HSE06 ΔSCF on r2SCAN+rVV10 geometries gives a surface Ga atom (bonded to 3 O, and to N of the adsorbate; 1.0 Å below the adsorbate-free surface's top heavy atom) beside reacted Zr(NEtMe)4 (turned into C12H33N4Zr (with H from the slab, on Ga and O)) on amorphous InGaZnO4 with 6.9 OH groups/nm² (adsorbate coverage of 0.43 per nm²) (remark: its lab check passed, but had no case like this; one small patch, and a learned potential made the glass; the surface is metastable, as it has a lower form; its calibration, in a metal, may not carry over; other products may be lower) a core-level Ga 2p3/2 binding energy (from the vacuum level of the adsorbate-free surface, calibrated to one measured line) of 1121.94 eV.

PBEsol ΔSCF on r2SCAN+rVV10 geometries gives a surface Ga atom (bonded to 3 As, and to O of the adsorbate; 0.5 Å below the adsorbate-free surface's top heavy atom) beside intact adsorbed O3 on bare In0.5Ga0.5As(110) (coverage 0.69 per nm²) (remark: its lab check passed, but had no case like this; the alloy is an ordered stand-in; its calibration, in a metal, may not carry over; at best metastable, as a reacted form is lower) a core-level Ga 2p3/2 binding energy (from the vacuum level of the adsorbate-free surface, calibrated to one measured line) of 1121.16 eV.

HSE06 ΔSCF on r2SCAN+rVV10 geometries gives a surface Ga atom (bonded to 3 As, and to F of the adsorbate; 0.3 Å below the adsorbate-free surface's top heavy atom) beside the adsorbed product of the step WF6 → WF5* + F* on clean GaAs(110) slab (adsorbate coverage of 0.74 per nm²) (remark: its lab check passed, but had no case like this; its calibration, in a metal, may not carry over; the product may have lower forms; less sure, as electrons probably drifted into a level that the hole pulls down) a core-level Ga 2p3/2 binding energy (from the vacuum level of the adsorbate-free surface, calibrated to one measured line) of 1121.86 eV.

HSE06 ΔSCF on r2SCAN+rVV10 geometries gives a surface Ga atom (bonded to 3 O, and to O of the adsorbate; 0.1 Å below the adsorbate-free surface's top heavy atom; Ga-O 1.81 to 1.87 Å, Ga-adsorbate O 1.89 Å) beside reacted HCOOH (split into CHO2 (on Ga) and H (on O)) on pristine β-Ga2O3(010) (adsorbate coverage of 0.73 per nm²) (remark: its lab check passed, but had no case like this; the surface is metastable, as it has a lower form; its calibration, in a metal, may not carry over; other products may be lower) a core-level Ga 2p3/2 binding energy (from the vacuum level of the adsorbate-free surface, calibrated to one measured line) of 1124.05 eV.